- TaV2W3 (P4/mmm), Nb atom occupying a W lattice site (next to 8 V and 6 W), 1 in every 12 substituted: r2SCAN a 3.128 Å, c lattice constant 9.411 Å, average distance from the impurity site to the 14 nearest atoms 2.877 Å, atomic volume change ΔΩ/Ω_0 0.674 %
- AlTaSeS3 (C2/m): rev-vdW-DF2 enthalpy of formation -0.99 eV/atom
- YRh2Sn (I4/mmm), (1 0 0) facet, slab thickness = 6.7 Å: TM WF 3.72 eV
- ZrHgS2 (R-3m): PBEsol a 3.579 Å, c lattice constant 25.36 Å
- Ba4AsSe2 (Cmcm), (0 1 0) facet, slab thickness = 15.1 Å: HSE12s (remark: doubtful) near-Fermi-level density of states (DOS, window half-width ≈ 0.2 eV) 0.536 states/eV per atom
- Ga3AlAs4 (P3m1), (11-20) surface, 8.0 Å film: r2SCAN specific surface energy 0.66 J/m²
- Ga2Al2B3P7 (Cm), neutral vacancy on the B sublattice (site 1 of 3), supercell size: 42 atoms: r2SCAN (remark: doubtful: the moment doesn't fit the electron count, so bands are partly filled on this k-mesh) total spin moment m_s of the cell 1.373 Bohr magnetons, largest atomic spin magnetic moment 0.210 Bohr magnetons
- Ir2Rh3 (P-1), neutral Rh vacancy (site 3 of 3), 30-atom cell: r2SCAN average nearest-neighbor outward relaxation at the defect site -0.037 Å, largest host-atom relaxation distance 0.065 Å
- HfZr2NbZn8 (Cm): r2SCAN+SOC near-Fermi-level density of states (DOS, window half-width ≈ 0.4 eV) 0.861 states/eV per atom
- Ni2Sn3, thin film exposing the (0001) face, film thickness ~11 Å: HSE12 WF 3.99 eV
- ZrNbSb (Pnma): PBEsol+DMFT calculated E_g 0.00 eV
- KPbP (P63mc), (11-20) facet, slab thickness = 4.1 Å: r2SCAN specific surface energy 0.38 J/m²
- Ga4Al3N7 (Cm), neutral Ga vacancy (site 4 of 4), 28-atom cell: r2SCAN+D3(BJ) total spin moment m_s of the cell 3 Bohr magnetons, largest atomic spin magnetic moment 0.582 Bohr magnetons
- InAlBSb3 (Imm2), (0 1 0) facet, slab thickness = 4.2 Å: PBEsol electron affinity 3.98 eV
- Pt9InSn2 (P4/mmm), Ir substituting for Pt (site 3 of 4), 1 in 36: vdW-DF2 near-Fermi-level density of states (DOS, window half-width ≈ 0.4 eV) 0.474 states/eV per atom
- Ca2Pt4GaSi3 (P-4m2), neutral H in an interstitial position, supercell size: 40 atoms: r2SCAN near-Fermi-level density of states (DOS, window half-width ≈ 0.4 eV) 0.440 states/eV per atom
- In5As3PSb (P1): MACE-MPA-0 (machine-learned potential) B_0 51 GPa
- Fe3Ir (Fm-3m): PBEsol atomic volume 12.3 Å^3/atom
- ordered ZnTe0.75S0.25 (P-43m): r2SCAN+rVV10 mixing energy relative to ZnS and ZnTe in the F-43m structure 45.72 meV atom⁻¹
- γ-Nb4N3 (I4/mmm), Mg substituting for Nb (5-fold site), 25% Mg: r2SCAN+D3(BJ) near-Fermi-level density of states (DOS, window half-width ≈ 0.4 eV) 0.280 states/eV per atom
- TaWMo2Ru2Pt2 (Cmmm): HSE06 atomic volume 14.9 Å^3/atom
- HfFe2B2 (I4/mmm), neutral O in an interstitial position, supercell size: 40 atoms: vdW-DF2 near-Fermi-level density of states (DOS, window half-width ≈ 0.4 eV) 0.639 states/eV per atom, DOS spin polarization near E_F 4.57 %, total spin moment m_s of the cell 2.525 Bohr magnetons, largest atomic spin magnetic moment 1.529 Bohr magnetons
- ZnCd3Hg2O6 (Cm): MACE-MPA-0 (machine-learned potential) (remark: doubtful: the cell and its end members may not have kept one structure) mixing energy relative to Cd2HgO3 and Zn2HgO3 in the R-3m structure 16.48 meV atom⁻¹
- LaGa3 (C2/m): r2SCAN a 11.52 Å, b-axis lattice constant 4.275 Å, c lattice constant 7.294 Å